## otherwise H-covered Si(110), reaction C2H2(g) → C2H2* (addition to dangling bonds; one C atom bonds to each site) at two top atoms that face each other across a trough (bare Ge and bare Ge), 1.25 nm² cell
r2SCAN+rVV10 results
C-Ge distance at the transition state (a bond that the reaction forms, shorter of two): 2.66 Å
C-Ge distance at the transition state (a bond that the reaction forms, longer of two): 4.55 Å
lower bound on the transition state's imaginary frequency: 193 cm-1